Computed values

Compound & Symmetry & System & Functional & Change in total relaxation volume on association of the two defects [Å^3] & Greatest distance moved by a host atom [Å] & W Bader charge [e] & Closest W-Ru contact [Å] & Offset Δr(W) from the lattice site [Å] & N Bader charge [e] \\
\hline
Ru (ruthenium metal) & No. 194 & substitutional-interstitial W-N pair (W on the Ru site), 96-site supercell, 3.63 Å apart, sharing 2 host neighbours, N beside 6 Ru & r²SCAN & -0.1 & 0.14 & 0.88 & 2.64 & 0.02 & -1.09 \\